| formula | system | method | mean length of its Hf–O bonds with the surface prior to the kick [Å] | mean length of its Cl–Hf bonds with the surface prior to the kick [Å] | mean d_Hf-Cl within the group before the kick [Å] | total QTAIM charge of the group prior to recoil [e] | QTAIM charge of the kicked Hf atom prior to the kick [e] | pre-recoil average Bader net charge of the hafnium atoms bonded to it [e] |
|---|---|---|---|---|---|---|---|---|
| monoclinic HfO2(-111), initially bare, with O replaced by 2 Cl at 0.8 per nm² | recoil ejection of HfCl2 from the surface, outward-normal kick to the whole HfCl2 group incl. shared ligands, 5 Hf-O and 3 Cl-Hf bonds to the surface, Hf 1.77 Å below the highest atom, 1.31 nm² cell, 0 K | DFT (r2SCAN) | 2.12 | 2.82 | 2.76 | 1.22 | 2.61 | 2.60 |